Computed values

Compound & Symmetry & Functional & Result \\
\hline
Na3UI2Br6 & C2/m & r2SCAN+U & μ_0M 0.027 T \\
CrHfN2 & R-3m & r2SCAN & μ_0M 0.59 T; spin polarisation at the Fermi level -65 % \\
CsMnICl6 & C2 & r2SCAN+U+rVV10 & μ_0M 0.12 T \\
Hf2Co6B & P4/mmm & r2SCAN & μ_0M 0.33 T; spin polarisation at the Fermi level -87 % \\
ZnSc2VO6 & P1 & r2SCAN+U & μ_0M 0.11 T \\
K3Ag2NiCl8 & P-3m1 & r2SCAN+U+rVV10 & μ_0M 0.032 T; spin polarisation at the Fermi level 100 % \\
ZnMnCr2O6 & R3 & r2SCAN+U & μ_0M 1.07 T \\
Mn3WO6 & R3 & r2SCAN+U & μ_0M 0.51 T \\